monoclinic ZrO2 in P21/c, La on Zr's site, charge +2, spin 3/2, about C1 symmetry, nucleus: Zr with 7 O at 2.03 to 2.33 Å, 5.72 Å from the atom with the most spin
functional: DD-PBE0 on HSE06 geometries
remark: a lower, rearranged state exists; the isotropic part is numerically unsure by about 3 MHz; the isotropic part lacks core polarization
isotropic ⁹¹Zr hyperfine coupling a: -2.74 MHz